Computed values

formula	case	functional	shortest bond length C-H [Å]	longest bond length C-H [Å]	shortest bond length C-C [Å]	longest bond length C-C [Å]	height above the adsorbate-free surface's top heavy atom [Å]
α-cristobalite SiO2(101) with 4.9 single silanols per nm²	C atom (in a molecule with no bond to the surface; bonded to 2 H and 2 C; one of 2 alike) of intact adsorbed (benzene)(1,3-cyclohexadiene)ruthenium, coverage 0.61 per nm²	r2SCAN+rVV10	1.09	1.10	1.52	1.53	4.2